## Zr2Si3CGe4 (space group R3m)
DFT (PBEsol) results
ΔE_f: 0.15 eV/atom

## WMoSe2Te2 (space group P-6m2)
DFT (LDA) results
remark: doubtful: it includes the strain energy of another functional's geometry
ΔE_f: -0.35 eV/atom

## LaLuAl2O6 (space group I-42m)
DFT (r2SCAN) results
ΔE_f: -3.56 eV/atom

## SrNi2O3 (space group Pmmn)
PBE+U results
ΔE_f: -1.64 eV/atom

## In2GeSnO7 (space group Cm)
MACE-MPA-0 (machine-learned potential) results
ΔE_f: -1.73 eV/atom

## Cd2Zn2S3Te (space group P3m1)
PET-OMat-S (machine-learned potential) results
ΔE_f: -0.57 eV/atom

## WS3 (space group P4/ncc)
DFT (r2SCAN) results
remark: doubtful: it includes the strain energy of another functional's geometry
ΔE_f: -0.40 eV/atom

## ScInN2 (space group R-3m)
DFT (PBE) results
ΔE_f: -0.78 eV/atom

## SiO2 (space group Ama2)
SevenNet-l3i5 (machine-learned potential) results
ΔE_f: -2.80 eV/atom
experiment: SiO2 (alpha quartz, P3121): formation enthalpy -3.1471 eV/atom

## ScN (space group P63/mmc), initial space group P-3m1
DFT (PBE) results
ΔE_f: -1.66 eV/atom
experiment: ScN (Fm-3m): formation enthalpy -284.5 kJ/mol (single crystal, 298 K)

## PbAlGeH (space group P3m1)
DFT (r2SCAN) results
remark: doubtful: it includes the strain energy of another functional's geometry
ΔE_f: 0.17 eV/atom

## MgZn3Se4 (space group Cm)
DFT (PBE) results
ΔE_f: -0.83 eV/atom

## Sn2Ge3Si7 (space group P3m1)
SevenNet-0 (machine-learned potential) results
ΔE_f: 0.07 eV/atom

## Cd2SSe (space group P3m1), P3m1 atomic arrangement with 38% mixed pairs
DFT (PBEsol) results
ΔE_f: -0.58 eV/atom

## GeZrO3 (space group Amm2)
DFT (PBEsol) results
remark: doubtful: it includes the strain energy of another functional's geometry
ΔE_f: -2.39 eV/atom

## Ca4SeTe3 (space group P-4m2)
DFT (r2SCAN) results
ΔE_f: -1.75 eV/atom

## Y3ScCu4 (space group Im-3m)
r²SCAN+SOC results
remark: doubtful: it includes the strain energy of another functional's geometry
ΔE_f: -0.23 eV/atom

## GaAlP2 (space group Cm)
PET-MAD-S 1.6 (machine-learned potential) results
ΔE_f: -0.62 eV/atom

## NiCr2PtO6 (space group Cmmm)
PBE+U results
ΔE_f: -1.62 eV/atom

## Zn3P2 (space group Pn-3m)
PET-MAD-S 1.6 (machine-learned potential) results
ΔE_f: -0.10 eV/atom
experiment: Zn3P2 (P42/nmc): formation enthalpy -159.1 kJ/mol (298 K)

## GeBiSbSe4 (space group I-4m2)
DFT (r2SCAN) results
remark: doubtful: it includes the strain energy of another functional's geometry
ΔE_f: -0.18 eV/atom

## SnGeSe2 (space group P4/mmm)
DFT (PBEsol) results
ΔE_f: -0.31 eV/atom

## PbCdTe2 (space group P-6m2)
SCAN results
remark: doubtful: it includes the strain energy of another functional's geometry
ΔE_f: -0.22 eV/atom

## MoPt2-type WPt2
vdW-DF-cx results
ΔE_f: -0.36 eV/atom